Calculated properties

initially clean α-Al2O3(0001) surface after adsorption of 5.1 HF molecules per nm², 1.37 nm^2 surface supercell / r2SCAN+rVV10 (remark: a rebuilt layer, which a real surface needn't reach; from a provisional projection) / mean F-Al ICOHP (added F bonded to 1 Al) -7.72 eV / mean F-Al bond order ICOBI (added F bonded to 1 Al) 0.64
AlN(0001) surface precovered with 3/4 ML NH2 and 1/4 ML NH3 atop Al, with 8.0 HF per nm² then adsorbed, 1.00 nm^2 surface supercell / r2SCAN+rVV10 (remark: from a provisional projection; the polar slab has an unscreened field) / mean F-Al ICOHP (added F bonded to 1 Al) -7.30 eV / mean F-Al bond order ICOBI (added F bonded to 1 Al) 0.56